First-principles data

formula & symmetry & case & method & result \\
\hline
ZrTaC2 & Pmm2 & -1.5% biaxial strain in the (001) plane & PBEsol & unit-cell edge length a 3.169 Å; b lattice parameter 4.469 Å; c-axis length 9.755 Å; crystallographic density D$_x$ 10.68 g/cc; mean NN distance 2.231 Å; smallest first-neighbour distance of carbon 2.222 Å \\
tetragonal Ni$_{11}$Ge$_2$Se$_4$ & P4mm & under biaxial strain of -2.4% in the (001) plane & LDA & density of states N(E) averaged over approximately E$_F$ ± 0.4 eV 0.673 states/eV per atom \\